Computed values

LAK gives SnHgN2 (space group I-42d) (lattice fixed to that of CdSnN2) a calculated E_g of 0.0 eV.

PET-MAD-S 1.6 (machine-learned potential) gives SnPt2TiCa (space group I-4m2) a min. optical phonon freq. at Γ (imag. as negative) of 80.88 cm-1.

PET-OMAD-S (machine-learned potential) gives aluminium thiophosphate (space group I-4) a polycrystalline shear modulus in the Voigt-Reuss-Hill approximation of 15.65 GPa, a Young's modulus (Voigt–Reuss–Hill average) of 38.54 GPa, an elastic modulus C11 of 43.95 GPa, an elastic modulus C12 of 2.16 GPa, an elastic modulus C13 of 22.93 GPa and an elastic modulus C33 of 39.01 GPa.

PBEsol gives ZnAg2Hf (space group Fm-3m) a ρ(300 K) of 30 uOhm cm.

BEEF-vdW gives Mo4TeSSe6 (space group Cm) a calculated E_g of 0.9 eV.

r²SCAN predicts that NiMn3 (space group Pm-3m) (remark: doubtful: a missing or small moment may come from starting with too little spin, or none) has a mean atomic volume of 10 A^3/atom.

PBEsol gives CdZn5O6 (space group Pmm2) a calculated E_g of 0.3 eV.

HSE06 gives NiScLiSi (space group F-43m) (+2.4% (001) biaxial strain) a min. optical phonon freq. at Γ (imag. as negative) of 194.6 cm-1.

PET-OMAD-S (machine-learned potential) predicts that ZnRhMg (space group Amm2) (under biaxial strain of +3% in the (100) plane, other dimensions fixed) has a strain energy per atom of 20.73 meV per atom and a mean in-plane normal stress in the tension-positive convention of 7.108 GPa.

LAK gives Ga2ZrMg (space group P4/mmm) a mean atomic volume of 18 A^3/atom.

r²SCANh gives gadolinium orthogallate (space group R3c) a calculated E_g of 5.7 eV.

PBEsol predicts that AuSn2Sb (space group R-3m) (+1% biaxial strain in the (0001) plane) has a calculated E_g of 0.0 eV.